DFT results

According to r2SCAN+rVV10 with HSE06 band edges, ML WS2 on a Mo(111) electrode (remark: this method failed a lab check: a barrier's change between two contacts, against spectra) has an n-type SBH of 0.660 eV and a p-type SBH of 1.41 eV.
According to r2SCAN+rVV10, Cmcm Zr3AlN(021) on C2/m NbTe2(20-1) has a work of separation of 1.72 J/m2, a shortest interatomic distance across the interface of 2.70 angstrom and a ΔΦ (Zr3AlN relative to NbTe2) of -0.925 eV.